First-principles data

At the PET-MAD-S 1.6 (machine-learned potential) level, orthorhombic scandium tin germanide ScSn2Ge (space group #63) shows a θ_D from elastic constants of 260.3 K. According to PET-OMat-S (machine-learned potential), monoclinic InAl2P2As (space group #8) has a θ_D from elastic constants of 378.6 K. At the PBEsol level, La2ZnSi (space group P21/m) shows a θ_D from elastic constants of 183.5 K. According to PBEsol, tetragonal cesium gold hydride Cs2AuH5 (space group #107) has a θ_D from elastic constants of 127.5 K. At the PBEsol level, monoclinic Lu2Ge2O7 (space group #12) shows a θ_D from elastic constants of 386.5 K. According to PET-MAD-S 1.6 (machine-learned potential), monoclinic Ba2N2Cl (space group #15) has a θ_D from elastic constants of 250.7 K. According to SevenNet-0 (machine-learned potential), tetragonal barium strontium calcium oxide BaSr2CaO4 (space group #123) has a θ_D from elastic constants of 382.6 K. According to BEEF-vdW, tetragonal Zn2SiO4 (space group #121) has a θ_D from elastic constants of 431.3 K. Experiment gives Zn2SiO4 (willemite, R-3) a Debye temperature of 815 K (298 K, calorimetric, effective value from heat capacity at room temperature). At the r²SCAN level, monoclinic lanthanum iridium rhodium oxide La6IrRhO14 (space group #12) (remark: doubtful) shows a θ_D from elastic constants of 399.8 K. According to vdW-DF2, VSnO4 (space group Cmmm) has a θ_D from elastic constants of 613.2 K. At the AM05 level, tetragonal RbKH2I4 (space group #97) shows a θ_D from elastic constants of 102.1 K. According to SevenNet-l3i5 (machine-learned potential), orthorhombic Ag3Pd3Cd2 intermetallic (space group #69) has a θ_D from elastic constants of 218.2 K. According to SOGGA, HfZrSiGeO8 (space group I-4m2) has a θ_D from elastic constants of 588.0 K. According to SevenNet-0 (machine-learned potential), monoclinic sodium ruthenium oxide Na5RuO4 (space group #12) has a θ_D from elastic constants of 332.0 K. According to PBEsol, Cr4N (space group Fdd2) has a θ_D from elastic constants of 612.4 K. At the PBEsol level, monoclinic Ta4W4Mo3 intermetallic (space group #12) shows a θ_D from elastic constants of 342.5 K. According to LDA, Ca3PBr2Cl (space group P4/mmm) has a θ_D from elastic constants of 337.9 K. According to PBEsol, monoclinic Nb2Rh5Pt5 intermetallic (space group #12) has a θ_D from elastic constants of 400.6 K. At the PBEsol level, monoclinic potassium lithium cadmium oxide KLiCdO2 (space group #12) shows a θ_D from elastic constants of 295.1 K. At the SevenNet-0 (machine-learned potential) level, orthorhombic BaCaCoNaN (space group #74) shows a θ_D from elastic constants of 252.9 K. At the MACE-MPA-0 (machine-learned potential) level, tetragonal FeCoNi2Pt4 intermetallic (space group #139) shows a θ_D from elastic constants of 340.9 K. At the r²SCAN level, orthorhombic Ti5C2N3 (space group #71) shows a θ_D from elastic constants of 977.6 K. At the r²SCAN level, cubic Zr4CoNi3Bi4 intermetallic (space group #215) shows a θ_D from elastic constants of 289.3 K. At the PBEsol level, tetragonal Ga2SiSe (space group #122) shows a θ_D from elastic constants of 323.6 K.